DFT results

Ag at the Σ11 (113)[1-10] symmetric tilt grain boundary in fcc Ir (one solute atom per 0.86 nm²) was studied in PBEsol (remark: the same calculation in r2SCAN missed its lab check), where its minimum segregation energy over all sites, relative to a substitutional site in bulk Ir (negative if bound) equals -0.43 eV.

Within r2SCAN, interfacial Ta in the Ir(111)/Ti-TiN(111) coincidence interface (Ti-terminated TiN) (on the highest-compression Ir site, 1 solute per 1.02 nm², 16:13 surface-cell ratio, 13.9° in-plane rotation, TiN under 0.8% and 0.8% strain) (remark: not checked against measurements; an idealized interface, with no sites tried inside the TiN) is found to have a solute segregation energy, referenced to a substitutional site in bulk Ir (negative values favour segregation) of 0.37 eV.